Calculated properties

Compound, Symmetry, Case, Method, Calculated energy gap [eV]
K2PtBr4, P4/mmm, +2% biaxial strain in the (001) plane, r2SCAN, 1.7